According to r2SCAN+rVV10, Cd3SiO5 (tricadmium silicate) (space group P4/nmm) has a m*_DOS,e of 0.28 m0, a hole DOS mass of 3.00 m0, a minimum energy separation to the next conduction band for states near the CBM of 3.28 eV, a m*e along the lightest axis of 0.27 m0, a largest principal value of the conduction-band effective mass tensor of 0.29 m0 and a magnitude of the exchange splitting of the conduction band edge of 0.00 eV.